{"compound": "clean TiN(100) surface", "system": "Cl atom (bonded to Si, and to Ti of the surface; one of 4 alike) of intact adsorbed SiCl4, coverage 0.86 per nm²", "method": "RPBE ΔSCF on r2SCAN+rVV10 geometries", "remark": "not checked against measurements; at best metastable, as a reacted form is lower", "core-level Cl 2p3/2 binding-energy shift (relative to Cl bonded to Si in gaseous SiCl4, after adding the adsorbate-free surface's work function) [eV]": -4.44}